K₃Cs₅S₂Se₂ [Cm]; PBEsol; Voigt–Reuss–Hill shear modulus: 5.89 GPa; Young's modulus (Voigt–Reuss–Hill average): 15.69 GPa; largest normal-mode wavenumber at the simulation cell's Brillouin-zone center: 172.8 cm^-1; enthalpy of mixing ΔH_mix from the R3̄m end members Cs₄SSe and K₄SSe: 23.83 meV atom⁻¹; ν (Hill average): 0.333; polycrystalline longitudinal sound velocity: 2.652 km s⁻¹
ZnNi₂FeN [P4/mmm]; r2SCAN (remark: without LO-TO splitting); maximum zone-center phonon frequency (no LO-TO splitting): 692 cm^-1
HgPb₃STe₃ [Pm]; DD-r2SCANH+SOC; theoretical band gap: 1.0 eV
Ag₃Cu₂Sr [R3m]; MACE-MPA-0 (machine-learned potential); V/N: 20 Å^3/atom
ordered Mg₀.₇₅Zn₀.₂₅O [C2/m], at 4.5 GPa; PBEsol (remark: without LO-TO splitting); maximum zone-center phonon frequency (no LO-TO splitting): 567 cm^-1
ordered Rb₁.₅K₀.₅Se [P4̄m2]; TASK (remark: doubtful); orientationally averaged effective hole mass (harmonic average): 3.338 m_e
InGa₂NSbAs [Cm]; r2SCAN; a-axis length: 6.837 Å; cell length b: 11.74 Å; unit-cell edge length c: 3.979 Å; density ρ: 5.944 g cm⁻³; ⟨d_NN⟩: 2.198 Å; mean nearest-neighbour (NN) distance of antimony for a coordination number of 4: 2.660 Å
LiSnBr3 [P21/m]; PBEsol; V/N: 31 Å^3/atom
Rh₃Ca₂P [R3̄m]; HSE06; K_0: 134 GPa
Sc₃C₂ [R3̄c]; PBEsol (remark: without LO-TO splitting); maximum zone-center phonon frequency (no LO-TO splitting): 533 cm^-1
Li₂KCsS₂ [P4mm]; MACE-MPA-0 (machine-learned potential); minimum optical phonon frequency ω_min at the Γ point (imaginary modes negative): 81.22 cm^-1
Co₂NiSiGe [P6̄m2], at 3 GPa; r2SCAN; ΔV/V: -1.427 %
ordered Sn₀.₂₅Si₀.₇₅ [Cm]; HSE06; theoretical band gap: 0.8 eV
HfZnCuAl [F-43m]; HISS; K_0: 126 GPa
NaCuC2 [P4/mmm], -2% biaxial strain in the (110) plane; r2SCAN (remark: doubtful); relative permittivity ε_r (electronic contribution, averaged over directions): 4.776; static refractive index n(0) averaged over directions: 2.185
BiCu₂Ag [Pmmn]; PET-OMat-S (machine-learned potential); ΔH_f: 0.2 eV per atom
ZnAuNd₂Si₂ [P6̄m2], at 6 GPa; HSE06 (remark: doubtful: the run may have ended in a false, metastable or unconverged electronic or spin state); V/N: 21 Å^3/atom
Cd₈S₆SeTe [R3m]; PET-OMAD-S (machine-learned potential); V/N: 26 Å^3/atom
ZnSrBaSeO₆ [F4̄3m]; sX-LDA; average electron effective mass: 0.26 m_e
AlYPAs [P3m1]; M06-2X; theoretical band gap: 3.9 eV
Al₃InN₃Sb [Pm]; PBEsol; ΔH_f: -0.5 eV per atom
IrMo₅ [Cmmm]; PET-OMat-S (machine-learned potential); ΔH_f: 0.1 eV per atom
SnRuHf [F4̄3m]; PET-OMat-S (machine-learned potential); K_0: 126 GPa
Bi₂Au₂Ba [P2₁/m], on the lattice of BaAu2Sb2; HSE03+SOC; theoretical band gap: 0.0 eV
AlGaCu₂Zr₂ [P6̄m2], on the lattice of Zr2Pt2GaAl; SG4; density of states within about 0.2 eV of the Fermi energy: 0.708 states/eV per atom
NiRuP [F4̄3m]; r2SCAN; a-axis length: 5.346 Å; density ρ: 8.291 g cm⁻³; ⟨d_NN⟩: 2.315 Å; mean nearest-neighbour (NN) distance of nickel for a coordination number of 4: 2.315 Å
CuAgGa2Se2Te2 [P1]; PBEsol; minimum optical phonon frequency ω_min at the Γ point (imaginary modes negative): 42.65 cm^-1
MoRbF₆ [R3̄]; TASK; maximum spin magnetic moment on a single atom: 0.900 μB
Y₂SrF₈ [C2/m], -0.5% uniaxial strain along [001]; PET-MAD-S 1.6 (machine-learned potential); V/N: 13 Å^3/atom
Al₂GaIn₂Sb₅ [Imm2]; GW (G0W0@PBEsol); theoretical direct band gap: 0.898 eV
ordered HgBr₁.₅I₀.₅ [Cm], at 0.5 GPa; HSE06+D3; V/N: 35 Å^3/atom
VNbZrN₃ [Cm], on the lattice of TaNbVN3; PBEsol; theoretical band gap: 0.0 eV